Computed values

(001)Si/Si₃N₄ structure, N atom (bonded to 3 Si at 1.72 to 1.78 Å; 4.2 Å from the defect's centre; 0.3 Å into the amorphous Si3N4 from the interface) at a Si vacancy (charge -1; spin moment 1 μB; 3.8 Å into the Si from the interface) in a stack by PBEsol ΔSCF on HSE06 geometries (remark: atoms' shifts narrowly missed their lab check; one small model of the interface; atoms move off their sites) → initial-state contribution to the N 1s core-level shift relative to the mean line position inside defect-free amorphous Si₃N₄ -0.29 eV, screening contribution to the N 1s binding-energy shift with respect to the average inside the a-Si₃N₄ without the defect -0.48 eV
ordered Ga₀.₈₇₅Al₀.₁₂₅As (F4̄3m), Cd(Ga), ordered alloy, 24g, As×4 at 2.46 Å on average by r2SCAN meta-GGA → nearest-neighbour Cd–As distance, charge state -1 2.57 Å, Cd off-site displacement, q = -1 0.03 Å
O₂* → 2 O* on EtCp-precovered Rh(211) (1.7 EtCp/nm²), lateral cell area: 1.78 nm² by rev-vdW-DF2 (remark: this method missed its lab check on clean surfaces' barriers) → reverse activation barrier from the separately adsorbed products 2.80 eV
intermediate of HCl-mediated Ti-N bond scission in TiF₃-NHTi(OH)₃ (cluster model of the surface oxide on Ti nitride) in water, 3 further explicit waters, etchant at 1 mol/L, its parts already together, a path on which the metal first binds the new group; at this point: with the bond whole and a new group other than water on the metal by B3LYP-D4/C-PCM → distance between the central Ti and the leaving N 2.172 Å
cleavage of TiBr₄* into TiBr₃* + Br* on an Al₃Ti(110) slab terminated by Al and pre-covered by 7.1 CH₃ per nm², lateral cell area: 1.4 nm² by harmonic transition-state theory on rev-vdW-DF2 (remark: this method missed its lab check on clean surfaces' barriers; an adsorbed state may be short-lived; the layer has a lower arrangement that the search missed; the search may have missed a lower arrangement of the layer; the layer is metastable; getting through the layer probably has a higher barrier; may be too fast, as any rise to the separated fragments isn't counted) → log₁₀ of the forward rate constant kf (s⁻¹) at 200 °C -0.7, log₁₀ of the forward rate constant kf (s⁻¹) at 300 °C 1.4, log₁₀ of the forward rate constant kf (s⁻¹) at 400 °C 2.9
TiSi₂ (Strukturbericht C54), (131) twin boundary, W on Si site, area per solute 0.73 nm², axis convention a < b < c by DFT (PBEsol) (remark: not checked against measurements) → Rice-Wang change in cleavage work per impurity atom (negative when embrittling), impurity left in place on cleavage 0.31 eV
(101̄0)-oriented LaCl₃ surface, reaction La(OCH3)* + 2 Cl* → La vacancy + LaCl2(OCH3)(g) at a top La atom (originally bonded to 8 Cl), A = 1.96 nm² per surface cell by r²SCAN+rVV10 (remark: not checked against measurements) → desorption energy (E_des) of the etch product 4.86 eV
gaseous AlH3(thf), name: trihydrido(tetrahydrofuran)aluminium by binary-encounter-Bethe (BEB) theory on G0W0 levels//ωB97X-D3(BJ) (remark: not checked against measurements) → total electron ionization cross section at 12 eV 0.750 Å², total electron ionization cross section at 15 eV 2.55 Å², total electron ionization cross section at 20 eV 6.21 Å², total electron ionization cross section at 30 eV 11.5 Å², total electron ionization cross section at 50 eV 15.6 Å², total electron ionization cross section at 70 eV 16.4 Å²